Simulation summary

| Formula | Symmetry | System | Functional | Density of states N(E) averaged over approximately EF ± 0.4 eV [states/eV per atom] |
|---|---|---|---|---|
| NbIrCo2 | P4/mmm | V_Nb^0, 32-atom simulation cell | HSE | 0.400 |